crystal; space group; system; theory; remark; result
Hg3Al2Se6; R3; -; r2SCAN; -; formation energy -0.6 eV/atom
VSn2TaTe7Se; Pm; at 8 GPa; vdW-DF2; -; density of states within about 0.4 eV of the Fermi level 0.588 states/eV per atom
ordered Sn0.5Ge0.5; C2/m; -3.6% biaxial strain in the (010) plane; LDA; doubtful; mean Fermi velocity 9.295 10⁵ m/s
Ti2CuAl3; P6_3/mmc; -; HSE06; -; net magnetic moment 0.3 μB/atom
C4H5BrN2O; P-1; -1% biaxial strain in the (001) plane; HSE06+D3; -; "lattice constant a 6.077 Å; lattice constant b 6.972 Å; lattice constant c 7.704 Å; density 2.015 g/cm³; mean distance to the nearest neighbour 1.224 Å; shortest distance from C to its first shell of neighbours 1.087 Å"
BaAg2CuF8; I-4; at 10 GPa; PBEsol+DMFT; -; "largest lasting moment of a d shell in the paramagnet 0.976 μB; largest instantaneous moment of a d shell 0.991 μB"
Mo4Cu3; Fmmm; +2.4% uniaxial strain along [001]; PET-OMAD-S (machine-learned potential); -; volume 14 Å³/atom
GaAl5P5As; P3m1; -; PET-OMAD-S (machine-learned potential); without LO-TO splitting; highest zone-center phonon frequency 463 cm-1